Calculated properties

the gas-phase oxygen transfer Ir(MeCp) + N2O → IrO(MeCp) + N2 by ωB97X-D3(BJ) → atomic charge of Ir in the first reactant from Hirshfeld population analysis 0.03 e, reacting N-O bond distance in reactant 2 1.18 Å, N-O Mayer BO (reacting bond, reactant 2) 1.74, Hirshfeld atomic charge of N at the reaction center in reactant 2 0.22 e
gas-phase oxidative addition Ir(MeCp) + H2 → IrH2(MeCp) by ωB97X-D3(BJ) → atomic charge of Ir in the first reactant from Hirshfeld population analysis 0.03 e, hydrogen-hydrogen internuclear separation in the reacting bond of the second reactant 0.76 Å, H–H Mayer BO (reacting bond of reactant 2) 1.00
the gas-phase oxidative addition Ir(EtCp) + CH3CH2I → Ir(C2H5)(EtCp)I by ωB97X-D3(BJ) → atomic charge of Ir in the first reactant from Hirshfeld population analysis 0.04 e, reacting C-I bond distance in reactant 2 2.13 Å, C-I Mayer BO (reacting bond, reactant 2) 1.03, Hirshfeld atomic charge of C at the reaction center in reactant 2 -0.08 e
the gas-phase oxidative addition Ir(acac)(cod) + HCl → IrH(acac)(cod)Cl, acac: acetylacetonate, cod: 1,5-cyclooctadiene by ωB97X-D3(BJ) → atomic charge of Ir in the first reactant from Hirshfeld population analysis 0.20 e, reacting Cl-H bond distance in reactant 2 1.28 Å, Cl-H Mayer BO (reacting bond, reactant 2) 0.99, Hirshfeld (stockholder) charge of chlorine in the second reactant -0.13 e
gas-phase oxidative addition Ir(C2H4)(acac) + SiH4 → IrH(C2H4)(SiH3)(acac), acac: acetylacetonate by ωB97X-D3(BJ) → atomic charge of Ir in the first reactant from Hirshfeld population analysis 0.18 e, reacting Si-H bond distance in reactant 2 1.48 Å, Si-H Mayer BO (reacting bond, reactant 2) 0.96, Hirshfeld (stockholder) charge of silicon in the second reactant 0.29 e
the gas-phase oxidative addition Ir(MeCp) + HCl → IrH(MeCp)Cl by ωB97X-D3(BJ) → atomic charge of Ir in the first reactant from Hirshfeld population analysis 0.03 e, reacting Cl-H bond distance in reactant 2 1.28 Å, Cl-H Mayer BO (reacting bond, reactant 2) 0.99, Hirshfeld (stockholder) charge of chlorine in the second reactant -0.13 e
the gas-phase oxidative addition Ir(MeCp) + SiH2Cl2 → IrH(SiHCl2)(MeCp) by ωB97X-D3(BJ) → atomic charge of Ir in the first reactant from Hirshfeld population analysis 0.03 e, reacting Si-H bond distance in reactant 2 1.47 Å, Si-H Mayer BO (reacting bond, reactant 2) 0.94, Hirshfeld (stockholder) charge of silicon in the second reactant 0.35 e
the gas-phase oxidative addition Ir(C2H4)Cp + H2 → IrH2(C2H4)Cp by ωB97X-D3(BJ) → atomic charge of Ir in the first reactant from Hirshfeld population analysis 0.16 e, hydrogen-hydrogen internuclear separation in the reacting bond of the second reactant 0.76 Å, H–H Mayer BO (reacting bond of reactant 2) 1.00
gas-phase oxidative addition IrCp(CO) + CH4 → IrH(CH3)Cp(CO) by ωB97X-D3(BJ) → atomic charge of Ir in the first reactant from Hirshfeld population analysis 0.03 e, reacting C-H bond distance in reactant 2 1.10 Å, C-H Mayer BO (reacting bond, reactant 2) 1.00, Hirshfeld (stockholder) charge of carbon in the second reactant -0.17 e
the gas-phase oxidative addition Ir(acac) + SiH2Cl2 → Ir(SiH2Cl)(acac)Cl, acac: acetylacetonate by ωB97X-D3(BJ) → atomic charge of Ir in the first reactant from Hirshfeld population analysis 0.05 e, reacting Si-Cl bond distance in reactant 2 2.04 Å, Si-Cl Mayer BO (reacting bond, reactant 2) 1.18, Hirshfeld (stockholder) charge of silicon in the second reactant 0.35 e